Computed values

Task: estimate the r2SCAN result for tetragonal BiU3N4 (bismuth uranium nitride) (space group P4/mmm).
Answer: ρλ figure of merit along the worst transport axis 288 ×10⁻¹⁶ Ω m² and current spin polarization 76 %